Computed values

Si dangling bond (backed by two Si and one O) with added O near the interface of SiO2 on Si0.75Ge0.25(001) strained to Si, 0.8 Å deep in Si0.75Ge0.25, measured from interface 2
functional: hybrid DFT (HSE06)
remark: one site in one model; a lower structure may be missing; the passivant also bonds to other atoms; this method missed its lab check
Fermi level position above the Si0.75Ge0.25 VBM where the stable charge state changes between 0 and -1: 0.17 eV